Within r2SCAN, BaSr2S3 [C2/m] (remark: doubtful) is found to have an electron band mass of 0.43 m_0. Within r2SCAN, PbCdF4 [P4/mmm] (P = 15 GPa) is found to have an electron band mass of 0.45 m_0.